| compound | symmetry | system | functional | remark | total magnetization of the cell [μB] | maximum local spin moment [μB] |
|---|---|---|---|---|---|---|
| Fr₄OCl₂ | I4/mmm | P on the O site (P_O), 1 in 5 | r2SCAN+D3(BJ) | doubtful: the moment doesn't fit the electron count, so bands are partly filled on this k-mesh | 1.25 | 0.759 |
| wolframite-type nickel molybdate | - | Cu on the Mo site (Cu_Mo), 1 in 4 | r²SCAN | not the ground state; doubtful: the moment doesn't fit the electron count, so bands are partly filled on this k-mesh | 5.519 | 1.300 |
| Ba3ZrTi2O9 | Amm2 | neutral Zr interstitial, 30-atom cell | LDA | doubtful | 0.204 | 0.025 |
| Ca2Al2O5 | Ima2 | Be substituting for Al (4-fold site), 1 in 8 | HSE06 | doubtful | 0.500 | 0.115 |